{"compound": "tetragonal AuIn4", "space_group": "I41/a", "method": "SCAN+rVV10", "remark": "doubtful: it includes the strain energy of another functional's geometry", "ΔH_f [eV atom⁻¹]": -0.2}
{"compound": "trigonal Ti3TaIn2C2", "space_group": "P3m1", "method": "GAM", "ΔH_f [eV atom⁻¹]": -0.3}